| Crystal | Symmetry | Case | Theory | Remark | Result |
|---|---|---|---|---|---|
| trigonal barium disilicide | P3̄m1 | neutral C interstitial, 27-atom simulation cell | r²SCAN+D4 | - | DOS within ~0.4 eV of EF 0.336 states/eV per atom |
| Rb₂YScS₄ | P3̄m1 | (112̄0) face, slab thickness = 3.9 Å | HISS | - | computed bandgap energy 4.30 eV |
| Hf6PtTe2 | P-62m | - | rMS-RPBEl | doubtful: it includes the strain energy of another functional's geometry | enthalpy of formation -0.63 eV per atom |
| Y₂Ga₂Se | R3̄m | Te substitutional on Se, 1 in every 7 substituted | DFT-r2SCAN | - | DOS within ~0.4 eV of EF 0.219 states/eV per atom |
| YScZnIn | F4̄3m | - | DFT-PBEsol | - | wavenumber of the lowest-lying optical phonon at the Brillouin zone centre (negative if imaginary) 116.9 1/cm |
| TiNb₂Mo | Fm3̄m | - | DFT-PBEsol | - | DOS within ~0.2 eV of EF 1.452 states/eV per atom; average Fermi velocity 4.568 10⁵ m/s |
| BaSr3S4 | P63/mmc | - | DFT (LDA) | doubtful: it includes the strain energy of another functional's geometry | BaS–SrS mixing energy (P63/mmc endmembers as reference) 23.09 meV per atom |
| potassium tantalate (KTaO₃) | R3̄ | (112̄0) face, slab thickness = 8.1 Å | TM | - | CBM depth below vacuum 2.12 eV |